Calculated properties

According to r2SCAN, intermetallic VRuPt2 (P4/mmm) has a resistivity times mean free path along worst axis of 8.12 ×10⁻¹⁶ Ω m² and a spin polarisation of current of 27 %. According to r2SCAN, intermetallic BaNiAl6 (P4/mmm) has a resistivity times mean free path along worst axis of 31.9 ×10⁻¹⁶ Ω m². According to r2SCAN, BiCoSe (bismuth cobalt selenide) (Pmn21) has a resistivity times mean free path along worst axis of 152 ×10⁻¹⁶ Ω m². According to r2SCAN, Sr2Ag3InGe4 (strontium silver indium germanide) (P-4m2) has a resistivity times mean free path along worst axis of 65.2 ×10⁻¹⁶ Ω m². At the r2SCAN level, intermetallic Y4Co3 (R-3m) shows a resistivity times mean free path along worst axis of 59.0 ×10⁻¹⁶ Ω m². At the r2SCAN level, intermetallic Ta3W2Mo (Cmmm) shows a resistivity times mean free path along worst axis of 7.83 ×10⁻¹⁶ Ω m². According to r2SCAN, Pd3Ag2Au6 (C2/m) has a resistivity times mean free path along worst axis of 17.8 ×10⁻¹⁶ Ω m². According to r2SCAN, intermetallic La5Y2In (Fmm2) has a resistivity times mean free path along worst axis of 35.3 ×10⁻¹⁶ Ω m².